{"formula": "Ba2NbF8 (barium niobium fluoride)", "sg": "Cm", "xc": "r2SCAN", "spontaneous polarization [μC cm⁻²]": 13.0, "upper-bound estimate of the polarization reversal barrier Eb [meV atom⁻¹]": 18.7, "upper bound on the polar well depth [meV atom⁻¹]": 1.2, "upper bound on the ideal switching field [MV/cm]": 50.5, "energy of the nonpolar reference structure relative to the polar phase [meV atom⁻¹]": 1.2}
{"formula": "BaTi8O16 (barium titanium oxide)", "sg": "C2/c", "xc": "r²SCAN+U", "spontaneous polarization [μC cm⁻²]": 0.0}